Simulation summary

bare amorphous Al<sub>2</sub>O<sub>3</sub> substrate, reaction [C6H5N]H* + Ru(EtCp)2 → [C6H5N]Ru(EtCp)* + EtCpH (Ru(EtCp)2 = bis(ethylcyclopentadienyl)ruthenium) at a full inhibitor layer of aniline (bound by aniline → C6H6N* + H*; 2.7 per nm²), less one molecule per cell,, 1.11 nm² surface unit cell, gas-phase pressure of 10 Pa; transition-state theory on ωB97M-V//r²SCAN+rVV10 (remark: not checked against measurements; crowded by its periodic images; one patch of a glass that a learned potential made; with estimated vibrations); log10 of the site-normalized net reaction rate in s⁻¹ at 150 °C, with competing channels neglected -36.3; log10 of the site-normalized net reaction rate in s⁻¹ at 250 °C, with competing channels neglected -27.3; log10 of the site-normalized net reaction rate in s⁻¹ at 350 °C, with competing channels neglected -22.9